| Crystal | Space group | Method | Direct absorption onset at α = 1 μm⁻¹ [eV] | Computed onset energy in excess of the band gap E_g [eV] | Direct absorption onset at α = 10 μm⁻¹ [eV] | α at 589 nm (direct transitions only) [per μm] | Theoretical maximum power conversion efficiency of a 0.5 μm thick solar cell from direct absorption [%] |
|---|---|---|---|---|---|---|---|
| BiPaSi₂O₈ | I4̄m2, #119 | r²SCAN shifted to the HSE06 gap | 3.71 | 0.17 | 4.06 | 0.00 | 0.5 |